Q: What does DFT (r2SCAN) give for Cu10Mn2Sb4S13 (space group No. 121)?
A: The magnitude of ms(Mn) with SOC is 4.05 Bohr magnetons.